chalcostibite CuSbS2 [Pnma]
functional: r²SCAN+rVV10
maximum directional lattice thermal conductivity at 300 K from the Boltzmann transport equation with r2SCAN: 4.73 W/mK

BiOS [I4/mmm]
functional: the Bethe-Salpeter equation for an X-ray absorption spectrum (on r²SCAN's bands)
S K-edge XANES first-peak cross section (BSE): 0.31 Mb